Within r²SCAN, MgPd8Zn2 in No. 12 is found to have a net magnetic moment of 0.00 μB per atom.

Within r2SCAN+rVV10, BiCd24Be7Se32 in P-43m (remark: the magnetic order is undecided) is found to have a net magnetic moment of 0.01 μB per atom.

Within r²SCAN, SrPtIn in Pnma is found to have a net magnetic moment of 0.00 μB per atom.

Within r²SCAN, O3RaZr in No. 221 is found to have a net magnetic moment of 0.00 μB per atom.

Fe2O7Sr2 in No. 227 was studied in r²SCAN (remark: the magnetic order is undecided), where its net magnetic moment equals 0.55 μB per atom.

MoNbO4 in No. 65 was studied in r2SCAN+U, where its net magnetic moment equals 0.00 μB per atom.

Within r2SCAN+rVV10, Ag6RbTe2 in No. 123 is found to have a net magnetic moment of 0.00 μB per atom.

Within r²SCAN, Cu2NiO2 in No. 15 is found to have a net magnetic moment of 0.00 μB per atom.

Ga2O9V4 in No. 165 was studied in r²SCAN, where its net magnetic moment equals 0.00 μB per atom.

Ta5MnRu6 in Immm was studied in r²SCAN, where its net magnetic moment equals 0.49 μB per atom.

Within r2SCAN+rVV10, Cu2HPd2 in No. 123 is found to have a net magnetic moment of 0.00 μB per atom.

Within r²SCAN, O4ScTa in No. 15 is found to have a net magnetic moment of 0.00 μB per atom.

Within r²SCAN, CaFe2I8 in No. 164 is found to have a net magnetic moment of 0.00 μB per atom.

Within r2SCAN+rVV10, Sc5Se7 in No. 2 is found to have a net magnetic moment of 0.00 μB per atom.

Ca3Ni4O32S8Zn in No. 12 was studied in r2SCAN+U, where its net magnetic moment equals 0.00 μB per atom.

Within r2SCAN+rVV10, CsCl-type YSb in Pm-3m is found to have a net magnetic moment of 0.00 μB per atom.